First-principles data

Compound & Case & Method & Remark & Result \\
\hline
clean TiN(100) surface & (ethylcyclopentadienyl)(pyrrolyl)ruthenium adsorbed on a full inhibitor layer of acetylacetone (enol) (bound by Hacac → C5H7O2* + ½ H2; 3.4 per nm²), less one molecule per cell,, 1.78 nm² supercell & r2SCAN+rVV10 & not checked against measurements & non-dissociative adsorption energy (negative if bound) -0.69 eV \\
bare W(110) & H2O adsorbed on a full inhibitor layer of butyltrihydroxysilane (bound by Si(nBu)(OH)3 → SiC4H11O3* + ½ H2; 5.4 per nm²), 1.48 nm² cell & r2SCAN+rVV10 & includes a rearrangement of the surface & change in the surface-normal dipole moment per cell on adsorption, positive if its positive end is on the vacuum side 0.05 e Å; Δφ on adsorption -0.07 eV; zero-point energy correction to the adsorption energy 0.06 eV; adsorption entropy ΔS$_{ads}$ at 250 °C and 1 bar, harmonic approximation -160 J/(mol K) \\
disordered RuO2 layer on Ru(0001), with 3.8 OH per nm² (a model of ruthenium's native oxide) & reaction [C4H9S]* + Ru(EtCp)2 → EtCp* + [C4H9S]Ru(EtCp) (Ru(EtCp)2 = bis(ethylcyclopentadienyl)ruthenium) at a full inhibitor layer of butanethiol (bound by BuSH + OH* → C4H9S* + H2O; 3.8 per nm²), less one molecule per cell,, 1.57 nm² cell & r2SCAN+rVV10 & not checked against measurements; its electronic state is in doubt; one patch of a glass that a learned potential made; the reference layer relaxed to a lower form & E(separated products) − E(separated reactants) 3.21 eV \\
bare Ru(0001) & reaction Rh(acac)3 → Rh(acac)2* + acac* (Rh(acac)3 = tris(acetylacetonato)rhodium) at a full inhibitor layer of aniline (bound by aniline → C6H6N* + ½ H2; 1.9 per nm²), 1.57 nm² cell & r2SCAN+rVV10 & - & shorter active Rh-O distance in the transition state 2.55 Å; larger reactive Rh-O separation at the transition state 3.09 Å; reacting Rh-Ru distance at the transition state 2.41 Å; reacting O-Ru distance at the transition state 2.25 Å \\
Cl-terminated Si(100)-(2×1) (one Cl per dimer atom) vs. a-SiO$_2$ (4.1 OH/nm²) & initial uptake of tricarbonyl(trimethylenemethane)ruthenium with no inhibitor, precursor pressure at the surface 10 Pa & transition-state theory on HSE06-D3(BJ)//r2SCAN+rVV10 (no better than guessing on published processes) & r2SCAN+rVV10 missed its lab check on sticking probabilities; first steps on ideal surfaces, not a film's selectivity; one patch of a glass that a learned potential made; the reference surface relaxed to a lower form; the slab has a lower form; this approach missed its lab check on selectivity & uptake-rate ratio of chlorine-passivated silicon to SiO$_2$ at 150 °C (log10 scale) -15.3 \\
clean copper (111) surface & HfCl4 adsorbed on a full inhibitor layer of diethyl disulfide (bound by Et2S2 → 2 C2H5S*; 2.7 per nm²), less one molecule per cell,, 1.48 nm² supercell & transition-state theory on optB88-vdW//r2SCAN+rVV10 & not checked against measurements; the inhibitors move aside, over an unknown barrier; the reference layer relaxed to a lower form; with estimated vibrations & Arrhenius activation energy for molecular desorption (250 °C) 1.70 eV; common logarithm of k$_{des}$ in s⁻¹ for the molecularly adsorbed species leaving intact at 150 °C -3.5; common logarithm of k$_{des}$ in s⁻¹ for the molecularly adsorbed species leaving intact at 250 °C 0.4; common logarithm of k$_{des}$ in s⁻¹ for the molecularly adsorbed species leaving intact at 350 °C 3.1 \\
non-crystalline HfO$_2$ with 6.7 surface OH groups per square nanometer & reaction O-H* + HfCp(NMe2)3 → O-Hf(C5H5)(NMe2)2* + HNMe2 (HfCp(NMe2)3 = (cyclopentadienyl)tris(dimethylamido)hafnium) at a full inhibitor layer of 1,2,4-triazole (bound by triazole + OH* → C2H2N3* + H2O; 4.2 per nm²), less one molecule per cell,, 1.19 nm² supercell & optB88-vdW//r2SCAN+rVV10 & not checked against measurements; a surface atom is drawn up, over an unknown barrier; one patch of a glass that a learned potential made & reaction energy before product desorption, relative to the separated reactants -1.35 eV; E(separated products) − E(separated reactants) -0.81 eV \\
methylated amorphous SiO2 (a model of SiOCH), with 2.8 Si-CH3 and 1.4 OH per nm² & reaction C2H3O2* + N2H4 → AcOH + NHNH2* at a full inhibitor layer of acetic acid (bound by AcOH + OH* → C2H3O2* + H2O; 0.7 per nm²), 1.45 nm² cell, gas at 10 Pa & transition-state theory on ωB97M-V//r2SCAN+rVV10 & r2SCAN+rVV10 missed its lab check on layers' densities and losses; a higher saddle may lie on the way; one patch of a glass that a learned potential made; the slab may have a lower form & k$_B$ T² d ln k/dT for the reaction from the adsorbed state at 250 °C 0.76 eV; log10 of the rate constant from the adsorbed state in s⁻¹ at 250 °C 5.3; log k$_b$ (base 10, backward reaction, s⁻¹) at 250 °C 8.5; log10 of the reaction probability at 250 °C -8.6 \\
β-Si3N4(0001) with 6.0 OH and 6.0 NH per nm² & (benzene)(1,3-cyclohexadiene)ruthenium adsorbed, 1.50 nm² cell & transition-state theory on rev-vdW-DF2//r2SCAN+rVV10 & not checked against measurements; the slab has a lower form & common logarithm of k$_{des}$ in s⁻¹ for the molecularly adsorbed species leaving intact at 150 °C 12.1 \\
amorphous Al2O3 with 7.2 OH per nm² & reaction C6H15Si* + H2 → C6H16Si + H* at a full inhibitor layer of butyl(dimethylamino)dimethylsilane (bound by SiMe2(nBu)(NMe2) + H* → SiC6H15* + C2H7N; 2.7 per nm²), 1.11 nm² cell, gas at 10 Pa & transition-state theory on ωB97M-V//r2SCAN+rVV10 & r2SCAN+rVV10 missed its lab check on layers' densities and losses; one patch of a glass that a learned potential made; the slab has a lower form; with estimated vibrations & log10 of the rate constant from the adsorbed state in s⁻¹ at 250 °C -11.6 \\
clean iridium (111) surface & reaction Ru(tmm)(CO)3 → C7H5O3Ru* + H* (by C-H scission; Ru(tmm)(CO)3 = tricarbonyl(trimethylenemethane)ruthenium) at a full inhibitor layer of (dimethylamino)trimethylsilane (bound by SiMe3(NMe2) → SiC5H14N* + ½ H2; 1.9 per nm²), less one molecule per cell,, 1.59 nm² supercell & r2SCAN+rVV10 & other bonds change too & QTAIM charge of the reacting Ir atom at the transition state 0.04 e; QTAIM charge of the reacting C atom at the transition state -0.23 e; QTAIM charge of the reacting H atom at the transition state 0.01 e \\
a-WO$_3$ with 4.1 OH/nm² (W native oxide model) & reaction O-H* + Mo(MeCp)(CO)2(NO) → O-Mo(CO)2(NO)* + MeCpH (Mo(MeCp)(CO)2(NO) = dicarbonyl(methylcyclopentadienyl)(nitrosyl)molybdenum), at a gas pressure of 10 Pa, in a 1.46 nm² simulation cell & transition-state theory on HSE06-D3(BJ)//r2SCAN+rVV10 & r2SCAN+rVV10 missed its lab check on sticking probabilities; a lower path may exist; one patch of a glass that a learned potential made & k$_B$ T² d ln k/dT for the reaction from the adsorbed state at 250 °C 0.56 eV; log10 of the rate constant from the adsorbed state in s⁻¹ at 250 °C 7.2; log k$_b$ (base 10, backward reaction, s⁻¹) at 250 °C 8.6; log10 of the reaction probability at 250 °C -4.6 \\